Simulation summary

r²SCAN+rVV10 gives an N atom (in C7H12NZr; bonded to 2 C and Zr) of the adsorbed product of the step O-Zr(C5H5)(NMe2)2* → O-ZrH(C5H5)(NMe2)* + MeN=CH2 (earlier: ZrCp(NMe2)3 binds at O-H and loses NMe2 as HNMe2) on silanol-terminated SiO2 (α-cristobalite, (101) face) with 4.9 single ≡Si–OH sites per nm² (coverage 0.61 per nm²) (remark: the product may have lower forms) a smallest bond length d(N–C) of 1.44 Å, a length of the longest nitrogen–carbon bond of 1.46 Å, an internuclear distance of the nitrogen-zirconium bond of 2.02 Å and a height h above the top non-H atom of the adsorbate-free slab of 2.8 Å.

r²SCAN+rVV10 gives an N atom (in C2H7HfNO; bonded to 2 C and Hf, and to Hf of the surface) of the adsorbed product of the step (O)2Hf(NMe2)2* + H2O → (O)2Hf(NMe2)(OH)* + HNMe2 (earlier: Hf(NMe2)4 binds at O-H and loses NMe2 as HNMe2, then the grafted group loses NMe2 as HNMe2 to another O-H) on hydroxylated monoclinic HfO2(-111) surface (2.3 terminal OH/nm², 2.3 bridging OH/nm²) (coverage 0.76 per nm²) (remark: the product may have lower forms) a smallest bond length d(N–C) of 1.46 Å, a length of the longest nitrogen–carbon bond of 1.47 Å, an internuclear distance of the nitrogen-hafnium bond of 2.17 Å, an adsorbate–substrate bond distance d(N–Hf) of 2.37 Å and a height h above the top non-H atom of the adsorbate-free slab of 0.7 Å.